DFT results

| formula | system | method | remark | thermochemical threshold energy at 0 K [eV] |
|---|---|---|---|---|
| the gas-phase dissociative electron attachment e⁻ + GeBrI → GeI + Br⁻ | - | PBE0-D3(BJ)//ωB97X-D3(BJ) | not checked against measurements | 0.13 |
| gas-phase dissociative ionization e⁻ + BH3(thf) → BH3⁺ + THF + 2 e⁻ | thf: tetrahydrofuran | PBE0-D3(BJ)//ωB97X-D3(BJ) | not checked against measurements | 12.65 |
| gas-phase ion-pair formation e⁻ + InMe2(SiMe3) → InMe(SiMe3)⁺ + CH3⁻ + e⁻ | - | r2SCAN-D4//ωB97X-D3(BJ) | not checked against measurements | 7.94 |
| F⁻ production by DEA to gas-phase SiF(OH) with Si(OH) as the neutral fragment | - | B2GP-PLYP-D3(BJ)//ωB97X-D3(BJ) | not checked against measurements | 3.12 |
| gas-phase dissociative electron attachment e⁻ + Ti(OMe) → Ti⁻ + OCH3 | - | PBE0-D3(BJ)//ωB97X-D3(BJ) | not checked against measurements; a ground state's spin is unsure | 3.74 |
| gas-phase dissociative electron attachment e⁻ + Mo(EtCp)(CO)2 → Mo(CO)2⁻ + EtCp | - | ωB97M-V//ωB97X-D3(BJ) | not checked against measurements | 3.40 |
| the gas-phase dissociative ionization e⁻ + V(SiH3)3 → V(SiH3)2⁺ (rearranged) + SiH3 + 2 e⁻ | - | ωB97M-V//ωB97X-D3(BJ) | not checked against measurements | 7.42 |
| the gas-phase ion-pair formation e⁻ + SiMe2(nPr) → SiMe(nPr)⁺ + CH3⁻ + e⁻ | - | PBE0-D3(BJ)//ωB97X-D3(BJ) | not checked against measurements | 10.12 |
| electron-induced dipolar dissociation of gaseous TaCl₄(OSiH₃) into Cl⁻ and TaCl₃(OSiH₃)⁺ | - | PBE0-D3(BJ)//ωB97X-D3(BJ) | not checked against measurements | 6.83 |
| gas-phase dissociative ionization e⁻ + P(OMe) → P + OCH3⁺ (rearranged) + 2 e⁻ | - | PBE0-D3(BJ)//ωB97X-D3(BJ) | not checked against measurements | 10.58 |
| the gas-phase dissociative ionization e⁻ + BCl(NEtMe) → B(NEtMe)⁺ + Cl + 2 e⁻ | - | PBE0-D3(BJ)//ωB97X-D3(BJ) | not checked against measurements | 11.75 |
| gas-phase ion-pair formation e⁻ + In(OiPr) → In⁺ + OiPr⁻ + e⁻ | - | PBE0-D3(BJ)//ωB97X-D3(BJ) | not checked against measurements | 7.52 |
| gas-phase dissociative ionization e⁻ + AlMe(nBu) → Al(nBu)⁺ + CH3 + 2 e⁻ | - | CCSD(T)//ωB97X-D3(BJ) | not checked against measurements | 9.17 |
| gas-phase dissociative electron attachment e⁻ + SiHMe → SiH + CH3⁻ | - | CCSD(T)//ωB97X-D3(BJ) | not checked against measurements | 3.05 |
| Cl⁻ production by DEA to gas-phase TaCl₄I with TaCl₃I as the neutral fragment | - | PBE0-D3(BJ)//ωB97X-D3(BJ) | not checked against measurements | 0.07 |
| gas-phase dissociative electron attachment e⁻ + AlMe2(nPr) → AlMe(nPr)⁻ + CH3 | - | r2SCAN-D4//ωB97X-D3(BJ) | not checked against measurements | 2.44 |
| the gas-phase dissociative ionization e⁻ + Rh(iPr-amd)(CO)2 → Rh(CO)2⁺ + iPr-amd + 2 e⁻ | iPr-amd: N,N'-diisopropylacetamidinato | B2GP-PLYP-D3(BJ)//ωB97X-D3(BJ) | not checked against measurements; a ground state's spin is unsure | 12.30 |
| electron-induced dipolar dissociation of gaseous S(O)H into H⁻ and SO⁺ | - | CCSD(T)//ωB97X-D3(BJ) | not checked against measurements | 11.99 |
| the gas-phase dissociative electron attachment e⁻ + InMeF2 → InF2 + CH3⁻ | - | CCSD(T)//ωB97X-D3(BJ) | not checked against measurements | 2.70 |
| the gas-phase dissociative ionization e⁻ + As(NH2)3 → As(NH2)2⁺ + NH2 + 2 e⁻ | - | B2GP-PLYP-D3(BJ)//ωB97X-D3(BJ) | not checked against measurements | 9.27 |
| the gas-phase dissociative ionization e⁻ + MoSCl → MoS⁺ + Cl + 2 e⁻ | - | r2SCAN-D4//ωB97X-D3(BJ) | not checked against measurements | 11.93 |
| S⁻ production by DEA to gas-phase MoS₃ with MoS₂ as the neutral fragment | - | PBE0-D3(BJ)//ωB97X-D3(BJ) | not checked against measurements | 2.07 |
| gas-phase ion-pair formation e⁻ + SiF4(NMe3) → SiF3(NMe3)⁺ + F⁻ + e⁻ | - | r2SCAN-D4//ωB97X-D3(BJ) | not checked against measurements | 8.35 |
| gas-phase dissociative electron attachment e⁻ + In(EtCp)Me2 → InMe2⁻ + EtCp | - | PBE0-D3(BJ)//ωB97X-D3(BJ) | not checked against measurements | 1.31 |